Simulation summary

Experiment gives unstrained MnSi (cubic B20, P213) an ordered moment of 0.4 μB (for Mn, helimagnetic ordered state). According to PBE, B20 manganese monosilicide (P2$_1$3, no. 198) (biaxial ε$_∥$ = -0.5%, (001) plane) has a near-Fermi-level density of states (DOS, window half-width ≈ 0.2 eV) of 0.608 states/eV per atom, a spin polarization ratio near the Fermi energy of -53.06 %, a largest single-site spin moment (m$_{max}$) of 1.015 μ_B, an energy difference ΔE with respect to the unstrained lattice of 0.934 meV atom⁻¹ and an avg. in-plane stress (+ = tension) of -2.244 GPa. According to PW91, Pb$_2$RuNbO$_6$ (P4/mmm, no. 123) (lattice parameters set to Ba$_2$RuNbO$_6$ values) has a near-Fermi-level density of states (DOS, window half-width ≈ 0.2 eV) of 0.279 states/eV per atom and a largest single-site spin moment (m$_{max}$) of 0.838 μ_B. According to PBE, CeP (cerium phosphide) (Fm-3m, no. 225) (remark: doubtful) has a near-Fermi-level density of states (DOS, window half-width ≈ 0.2 eV) of 2.004 states/eV per atom and a spin polarization ratio near the Fermi energy of 50.32 %. According to PBEsol, TaSi$_3$C$_2$Ge$_2$ (P3m1, no. 156) has a near-Fermi-level density of states (DOS, window half-width ≈ 0.2 eV) of 0.241 states/eV per atom. At the PBE level, W$_2$PtNi (C2/m, no. 12) shows a near-Fermi-level density of states (DOS, window half-width ≈ 0.2 eV) of 0.882 states/eV per atom and an average Fermi velocity of 4.427 10⁵ m/s. According to PBEsol, MoReS$_4$ (Cm, no. 8) has a near-Fermi-level density of states (DOS, window half-width ≈ 0.2 eV) of 0.454 states/eV per atom. According to LDA, epsilon-Ag3Sn (Pmmn) (-0.8% uniaxial strain along [001]) has a near-Fermi-level density of states (DOS, window half-width ≈ 0.2 eV) of 0.263 states/eV per atom, an energy difference ΔE with respect to the unstrained lattice of 0.190 meV atom⁻¹ and a uniaxial normal stress (compression negative) of -0.573 GPa. At the TPSS level, SrHg$_2$PAs (P4mm, no. 99) (remark: doubtful) shows a near-Fermi-level density of states (DOS, window half-width ≈ 0.2 eV) of 0.084 states/eV per atom. At the PBEsol level, MnNiP (P-62m, no. 189) (biaxial ε$_∥$ = -1.6%, (11-20) plane) shows a near-Fermi-level density of states (DOS, window half-width ≈ 0.2 eV) of 0.632 states/eV per atom, a spin polarization ratio near the Fermi energy of -65.32 %, a largest single-site spin moment (m$_{max}$) of 2.233 μ_B, an energy difference ΔE with respect to the unstrained lattice of 6.038 meV atom⁻¹ and an avg. in-plane stress (+ = tension) of -5.316 GPa. According to rSCAN, NbSiC2 (P3m1) has a near-Fermi-level density of states (DOS, window half-width ≈ 0.2 eV) of 0.201 states/eV per atom. According to LDA, Pb$_2$ZrNbO$_6$ (P4/mmm, no. 123) (at 8 GPa) has a near-Fermi-level density of states (DOS, window half-width ≈ 0.2 eV) of 0.400 states/eV per atom. According to PBEsol, SrTaNb$_2$O$_6$ (Amm2, no. 38) has a near-Fermi-level density of states (DOS, window half-width ≈ 0.2 eV) of 0.328 states/eV per atom. At the LDA level, L10 AuCu (P4/mmm) (+1% biaxial strain in the (001) plane, other dimensions held) shows a near-Fermi-level density of states (DOS, window half-width ≈ 0.2 eV) of 0.285 states/eV per atom and an avg. in-plane stress (+ = tension) of 3.966 GPa. According to r2SCAN, TiTaSnSe$_6$ (P3m1, no. 156) (at 4 GPa) has a near-Fermi-level density of states (DOS, window half-width ≈ 0.2 eV) of 0.291 states/eV per atom. At the r2SCAN level, Ta$_2$GaAl (Cmmm, no. 65) shows a near-Fermi-level density of states (DOS, window half-width ≈ 0.2 eV) of 0.371 states/eV per atom and an average Fermi velocity of 6.061 10⁵ m/s. At the LAK level, ZrTi$_2$Nb$_2$N$_5$ (R3m, no. 160) (uniaxial strain ∥ [0001]: -3.6%, transverse dimensions constant) (remark: doubtful: the k-mesh, or the interpolation on it, may be too coarse) shows a near-Fermi-level density of states (DOS, window half-width ≈ 0.2 eV) of 0.406 states/eV per atom. According to LDA+SOC, CsCl-type RuTa has a near-Fermi-level density of states (DOS, window half-width ≈ 0.2 eV) of 1.581 states/eV per atom and an average Fermi velocity of 3.290 10⁵ m/s. According to BLYP, RhCu$_5$Al$_2$ (R-3m, no. 166) has a near-Fermi-level density of states (DOS, window half-width ≈ 0.2 eV) of 0.316 states/eV per atom. According to LDA, Li (Im-3m) has a near-Fermi-level density of states (DOS, window half-width ≈ 0.2 eV) of 0.492 states/eV per atom and an average Fermi velocity of 8.171 10⁵ m/s. At the PBE level, ZrNbSi$_2$ (Pmmm, no. 47) shows a near-Fermi-level density of states (DOS, window half-width ≈ 0.2 eV) of 0.568 states/eV per atom and an average Fermi velocity of 5.171 10⁵ m/s. According to RPBE, Pb$_2$BiTaO$_6$ (P4/mmm, no. 123) (lattice parameters set to Ba$_2$BiTaO$_6$ values) has a near-Fermi-level density of states (DOS, window half-width ≈ 0.2 eV) of 0.110 states/eV per atom. At the LDA (VWN) level, GeSb$_2$Se$_4$ (R-3m, no. 166) shows a near-Fermi-level density of states (DOS, window half-width ≈ 0.2 eV) of 0.343 states/eV per atom. According to SCAN, PbBi (P4/mmm) (-2% biaxial strain in the (110) plane) has a near-Fermi-level density of states (DOS, window half-width ≈ 0.2 eV) of 0.504 states/eV per atom and an average Fermi velocity of 11.07 10⁵ m/s. At the PBE level, Ti$_3$CN$_2$ (P-3m1, no. 164) (biaxial ε$_∥$ = +0.5%, (11-20) plane) (remark: doubtful: the k-mesh, or the interpolation on it, may be too coarse) shows a near-Fermi-level density of states (DOS, window half-width ≈ 0.2 eV) of 0.396 states/eV per atom. According to PBE, K$_5$NBr$_2$ (P4/mmm, no. 123) (at 0.5 GPa) (remark: doubtful) has a near-Fermi-level density of states (DOS, window half-width ≈ 0.2 eV) of 0.174 states/eV per atom. According to TPSS, LiPtAgGa (F-43m) has a near-Fermi-level density of states (DOS, window half-width ≈ 0.2 eV) of 0.325 states/eV per atom and an average Fermi velocity of 9.963 10⁵ m/s. At the PW91 level, TiAl (Pm-3m) (on the lattice of TiCu) shows a near-Fermi-level density of states (DOS, window half-width ≈ 0.2 eV) of 1.035 states/eV per atom and an average Fermi velocity of 2.885 10⁵ m/s. According to PBEsol, AlTa (P3m1, no. 156) has a near-Fermi-level density of states (DOS, window half-width ≈ 0.2 eV) of 0.726 states/eV per atom. At the LDA level, RuCoAl$_2$ (P2$_1$, no. 4) (biaxial ε$_∥$ = +1.5%, (100) plane) shows a near-Fermi-level density of states (DOS, window half-width ≈ 0.2 eV) of 0.811 states/eV per atom, an energy difference ΔE with respect to the unstrained lattice of 5.601 meV atom⁻¹ and an avg. in-plane stress (+ = tension) of 4.667 GPa. At the PBEsol level, InSbSTe$_2$ (R3m, no. 160) shows a near-Fermi-level density of states (DOS, window half-width ≈ 0.2 eV) of 0.540 states/eV per atom. At the PBE level, AuBe5-type LuCu$_5$ (biaxial ε$_∥$ = +1%, (001) plane) shows a near-Fermi-level density of states (DOS, window half-width ≈ 0.2 eV) of 0.533 states/eV per atom. At the SCAN level, Si$_3$C$_2$Ge (P3m1, no. 156) shows a near-Fermi-level density of states (DOS, window half-width ≈ 0.2 eV) of 0.160 states/eV per atom.